Computed values

crystal; space group; method; result; experiment
LiMg2Ag; Fm-3m, no. 225; DFT (r2SCAN); "density ρ 3.70 g cm⁻³; formation energy ΔEcp relative to the most competing phases -21 meV per atom; E_coh 2.16 eV per atom; D(EF) 0.32 per eV per atom"; -
LaBN2; P21, no. 4; r2SCAN+rVV10; "density ρ 5.68 g cm⁻³; formation energy ΔEcp relative to the most competing phases 48 meV per atom; E_coh 6.60 eV per atom"; -
Li2PdO2; Immm, no. 71; DFT (PBEsol); "density ρ 4.95 g cm⁻³; formation energy ΔEcp relative to the most competing phases -15 meV per atom"; density 4.85 g/cm³ (Li2CuO2 type, single crystal, X-ray density, single-crystal X-ray diffraction)
HfZr3N4; P-3m1; DFT (r2SCAN); "density ρ 8.80 g cm⁻³; formation energy ΔEcp relative to the most competing phases 0 meV per atom; E_coh 7.28 eV per atom; D(EF) 0.08 per eV per atom"; -